DFT results

CrZrCN (R3m), (11-20) surface, 7.9 Å film | HSE12s (remark: not the ground state) | theoretical E_g 0.00 eV
VSe2 (P63/mmc, hexagonal), 2D slab, 1L nanosheet | DFT-r2SCAN | magnetic moment per atom 0.36 μB/atom
Al6PAs5 (C2), neutral As vacancy (site 3 of 3), 48-atom cell, from the pure elements | DFT-HSE06 | defect formation enthalpy ΔH_f 4.47 eV
Pd2Te (I4/mmm, tetragonal), (0 0 1) facet, 16.5 Å thick film | PET-MAD-S 1.6 (machine-learned potential) | E_surf 1.04 J m⁻²
CrFe2Rh (I4/mmm), (100) surface, 7.2 Å film | DFT-PBEsol (remark: doubtful) | magnetic moment per atom 0.62 μB/atom
CdHg2Te3 (Pm, monoclinic), substitutional Zn on the Cd site (Zn_{Cd}) (site 1 of 2), substitution level 1/4 | SOGGA | substitution energy E_sub 0.04 eV
In4Ga3AlP8 (Cm, monoclinic), neutral Ga vacancy (V_{Ga}) (site 1 of 2), supercell of 32 atoms | DSH (remark: doubtful: the moment doesn't fit the electron count, so bands are partly filled on this k-mesh) | theoretical maximum gap around the Fermi energy 0.810 eV | theoretical E_LUMO − E_HOMO 0.000 eV | total magnetization of the cell 1.5 Bohr magnetons | largest on-site spin moment 0.338 Bohr magnetons
Ca2BiSb (R3m, rhombohedral), neutral Ca vacancy (V_{Ca}) (site 2 of 2), 32-atom cell, chemical potentials of the pure elements | PET-OMAD-S (machine-learned potential) | defect formation enthalpy ΔH_f 2.94 eV
TiCrIrZn (F-43m, cubic), (1 1 0) facet, 8.5 Å thick film | DFT (LDA) | work function 4.87 eV
FeIrPt6 (I4/mmm) | DFT-r2SCAN (remark: without LO-TO splitting) | highest optical phonon frequency at Γ 217 cm^-1
Ba2AgCu (P-1), neutral Ag vacancy, 32-atom cell | DFT-HSE06 | DOS within ~0.4 eV of E_F 0.645 states/eV per atom
Mo3RuFe8 (P3m1, trigonal), neutral Fe vacancy (V_{Fe}) (site 2 of 4), supercell of 36 atoms | r²SCAN+rVV10 (remark: doubtful) | DOS within ~0.4 eV of E_F 0.844 states/eV per atom | spin polarisation near the Fermi level -16.42 % | total magnetization of the cell 62.43 Bohr magnetons | largest on-site spin moment 2.926 Bohr magnetons
HfZr4C4N (I4/mmm), (110) surface, 7.0 Å film | DFT-r2SCAN | E_surf 1.72 J m⁻²
Zr4CN3 (P4/mmm, tetragonal), (1 1 0) facet, 6.9 Å thick film | DFT (LDA) (remark: doubtful: it includes the strain energy of another functional's geometry) | E_surf 1.85 J m⁻²
Ir3CuAl4 (P4/mmm, tetragonal), (1 1 0) facet, 6.3 Å thick film | DFT-r2SCAN | work function 4.97 eV
Ca4Bi4O8I3Br (Cm, monoclinic) | DFT-PBEsol | density ρ 6.366 g/cm3 | average nearest-neighbour interatomic distance 2.492 Å | a 11.37 Å | lattice parameter b 11.25 Å | unit-cell edge length c 7.056 Å | interaxial angle β in the conventional cell 113.7 °
BaGa (P63/mmc, hexagonal), (11-20) facet, 8.4 Å thick film | DFT-PBEsol | work function 2.82 eV
Ir3Co4 (Imm2, orthorhombic) | DFT-r2SCAN (remark: not the ground state) | DOS within ~0.4 eV of E_F 1.060 states/eV per atom | spin polarisation near the Fermi level -35.07 % | largest on-site spin moment 2.066 Bohr magnetons
Ti2VC (P63/mmc, hexagonal), (11-20) facet, 7.3 Å thick film | vdW-DF3-opt2 | DOS within ~0.2 eV of E_F 0.834 states/eV per atom
La2AuIn8 (P4/mmm, tetragonal), substitutional Pt on the Au site (Pt_{Au}), substitution level 1/4 | MACE-MPA-0 (machine-learned potential) | substitution energy E_sub -1.02 eV
MgRuPb2O6 (C2/m, monoclinic) | DFT-HSE06 | largest on-site spin moment 1.536 Bohr magnetons
Ti2Pt (I4/mmm, tetragonal), (1 0 0) facet, 9.4 Å thick film | MS-PBEl | DOS within ~0.2 eV of E_F 0.778 states/eV per atom
Te2AsPS (C2/m, monoclinic) | HSE06+D3(BJ) (remark: doubtful) | hole eff. mass (directional harmonic avg.) 0.360 m_0
1T-ZrTe2, substitutional Pb on the Zr site (Pb_{Zr}), substitution level 1/9 | HISS | DOS within ~0.4 eV of E_F 0.267 states/eV per atom